Calculated properties

r2SCAN gives the (110) surface of Ag4CuAl3 [P2/m] (7.4 Å film) a work function of 4.55 eV.
PBEsol predicts that a film, in (11-20) orientation, of YIr2O6 (about 10 Å thick (on the ordered crystal's own axes), with N for the outermost O) has a work function of 5.76 eV.